Calculated properties

Within DFT-PBE, substitutional tin on the niobium site (SnNb) in WC-type NNb (12.5% Sn doping, +0.75% biaxial strain in the (0001) plane) is found to have a mean density of states in a window of roughly ±0.4 eV centred on EF of 0.187 states/eV per atom. Substitutional gallium on the aluminum site (GaAl) (site 1 of 3) in Al3Hf (No. 12) (1 out of 24) was studied in DFT (LDA), where its mean density of states in a window of roughly ±0.4 eV centred on EF equals 0.267 states/eV per atom. Within DFT-PBE, BaNb2O6Sr (No. 123) is found to have a mean density of states in a window of roughly ±0.4 eV centred on EF of 0.259 states/eV per atom. Within DFT-r2SCAN, a neutral W vacancy (site 1 of 2) in WMoN2 (P3m1) (32-atom cell) is found to have a mean density of states in a window of roughly ±0.4 eV centred on EF of 0.338 states/eV per atom.